[binary-encounter-Bethe (BEB) theory on G0W0 levels//ωB97X-D3(BJ)] gaseous Te(tBu), name: (tert-butyl)tellurium (remark: not checked against measurements): electron impact energy at maximum σ_ion = 63 eV
[binary-encounter-Bethe (BEB) theory on G0W0 levels//ωB97X-D3(BJ)] gaseous BH2Et, name: ethylborane (remark: not checked against measurements): electron impact energy at maximum σ_ion = 70 eV
[binary-encounter-Bethe (BEB) theory on G0W0 levels//ωB97X-D3(BJ)] gaseous Si(iBu)F2, name: difluoro(isobutyl)silicon (remark: not checked against measurements): electron impact energy at maximum σ_ion = 82 eV
[binary-encounter-Bethe (BEB) theory on G0W0 levels//ωB97X-D3(BJ)] gaseous Se(NH2), name: amidoselenium (remark: not checked against measurements): electron impact energy at maximum σ_ion = 62 eV
[binary-encounter-Bethe (BEB) theory on G0W0 levels//ωB97X-D3(BJ)] gaseous PI, name: phosphorus monoiodide (remark: not checked against measurements): electron impact energy at maximum σ_ion = 52 eV
[binary-encounter-Bethe (BEB) theory on G0W0 levels//ωB97X-D3(BJ)] gaseous SnCl3(NCO), name: trichloro(isocyanato)tin (remark: not checked against measurements): electron impact energy at maximum σ_ion = 74 eV
[binary-encounter-Bethe (BEB) theory on G0W0 levels//ωB97X-D3(BJ)] gaseous CHCl=CHCl, name: (Z)-1,2-dichloroethylene (remark: not checked against measurements): electron impact energy at maximum σ_ion = 70 eV
[binary-encounter-Bethe (BEB) theory on G0W0 levels//ωB97X-D3(BJ)] gaseous GaCpCl2, name: dichloro(cyclopentadienyl)gallium (remark: not checked against measurements): electron impact energy at maximum σ_ion = 72 eV
[binary-encounter-Bethe (BEB) theory on G0W0 levels//ωB97X-D3(BJ)] gaseous SeF2, name: selenium difluoride (remark: not checked against measurements): electron impact energy at maximum σ_ion = 92 eV
[binary-encounter-Bethe (BEB) theory on G0W0 levels//ωB97X-D3(BJ)] gaseous GeMeEt, name: ethyl(methyl)germanium (remark: not checked against measurements): electron impact energy at maximum σ_ion = 64 eV
[binary-encounter-Bethe (BEB) theory on G0W0 levels//ωB97X-D3(BJ)] gaseous P(SH)3, name: tris(sulfanyl)phosphine (remark: not checked against measurements): electron impact energy at maximum σ_ion = 60 eV
[binary-encounter-Bethe (BEB) theory on G0W0 levels//ωB97X-D3(BJ)] gaseous Bi(OMe)3, name: trimethoxobismuth (remark: not checked against measurements): electron impact energy at maximum σ_ion = 78 eV
[binary-encounter-Bethe (BEB) theory on G0W0 levels//ωB97X-D3(BJ)] gaseous ZnCl(dmp), name: chloro(3-dimethylaminopropyl)zinc (remark: not checked against measurements): electron impact energy at maximum σ_ion = 78 eV
[binary-encounter-Bethe (BEB) theory on G0W0 levels//ωB97X-D3(BJ)] gaseous Si(SH)3, name: tris(sulfanyl)silicon (remark: not checked against measurements): electron impact energy at maximum σ_ion = 58 eV
[binary-encounter-Bethe (BEB) theory on G0W0 levels//ωB97X-D3(BJ)] gaseous BMe2Et, name: ethyldimethylborane (remark: not checked against measurements): electron impact energy at maximum σ_ion = 71 eV
[binary-encounter-Bethe (BEB) theory on G0W0 levels//ωB97X-D3(BJ)] gaseous CFCl, name: chlorofluoromethylene (remark: not checked against measurements): electron impact energy at maximum σ_ion = 85 eV
[binary-encounter-Bethe (BEB) theory on G0W0 levels//ωB97X-D3(BJ)] gaseous Si2H4, name: disilene (remark: not checked against measurements): electron impact energy at maximum σ_ion = 52 eV
[binary-encounter-Bethe (BEB) theory on G0W0 levels//ωB97X-D3(BJ)] gaseous BH(NH2), name: amidohydridoboron (remark: not checked against measurements): electron impact energy at maximum σ_ion = 70 eV
[binary-encounter-Bethe (BEB) theory on G0W0 levels//ωB97X-D3(BJ)] gaseous InH2(NEt2), name: (diethylamido)dihydridoindium (remark: not checked against measurements): electron impact energy at maximum σ_ion = 73 eV
[binary-encounter-Bethe (BEB) theory on G0W0 levels//ωB97X-D3(BJ)] gaseous SnMeF2, name: difluoro(methyl)tin (remark: not checked against measurements): electron impact energy at maximum σ_ion = 86 eV
[binary-encounter-Bethe (BEB) theory on G0W0 levels//ωB97X-D3(BJ)] gaseous SiHBr2, name: dibromosilyl radical (remark: not checked against measurements): electron impact energy at maximum σ_ion = 59 eV
[binary-encounter-Bethe (BEB) theory on G0W0 levels//ωB97X-D3(BJ)] gaseous GaMe(PH3), name: methyl(phosphine)gallium (remark: not checked against measurements): electron impact energy at maximum σ_ion = 62 eV
[binary-encounter-Bethe (BEB) theory on G0W0 levels//ωB97X-D3(BJ)] gaseous SiH(vinyl), name: hydrido(vinyl)silicon (remark: not checked against measurements): electron impact energy at maximum σ_ion = 62 eV
[binary-encounter-Bethe (BEB) theory on G0W0 levels//ωB97X-D3(BJ)] gaseous BiF2, name: bismuth difluoride (remark: not checked against measurements): electron impact energy at maximum σ_ion = 86 eV
[binary-encounter-Bethe (BEB) theory on G0W0 levels//ωB97X-D3(BJ)] gaseous InCpMe2, name: (cyclopentadienyl)dimethylindium (remark: not checked against measurements): electron impact energy at maximum σ_ion = 70 eV
[binary-encounter-Bethe (BEB) theory on G0W0 levels//ωB97X-D3(BJ)] gaseous SiMe4, name: tetramethylsilane (remark: not checked against measurements): electron impact energy at maximum σ_ion = 69 eV
[binary-encounter-Bethe (BEB) theory on G0W0 levels//ωB97X-D3(BJ)] gaseous Mg(OH)(OMe), name: hydroxo(methoxo)magnesium (remark: not checked against measurements): electron impact energy at maximum σ_ion = 78 eV
[binary-encounter-Bethe (BEB) theory on G0W0 levels//ωB97X-D3(BJ)] gaseous nPrCOOH, name: butyric acid (remark: not checked against measurements): electron impact energy at maximum σ_ion = 82 eV
[binary-encounter-Bethe (BEB) theory on G0W0 levels//ωB97X-D3(BJ)] gaseous Te(iPr)2, name: diisopropyltellurium (remark: not checked against measurements): electron impact energy at maximum σ_ion = 65 eV
[binary-encounter-Bethe (BEB) theory on G0W0 levels//ωB97X-D3(BJ)] gaseous SnH3(OSiMe3), name: trihydrido(trimethylsiloxo)tin (remark: not checked against measurements): electron impact energy at maximum σ_ion = 70 eV
[binary-encounter-Bethe (BEB) theory on G0W0 levels//ωB97X-D3(BJ)] gaseous InMe2(OPh), name: dimethyl(phenoxo)indium (remark: not checked against measurements): electron impact energy at maximum σ_ion = 74 eV
[binary-encounter-Bethe (BEB) theory on G0W0 levels//ωB97X-D3(BJ)] gaseous Ga(EtCp)Me, name: (ethylcyclopentadienyl)(methyl)gallium (remark: not checked against measurements): electron impact energy at maximum σ_ion = 70 eV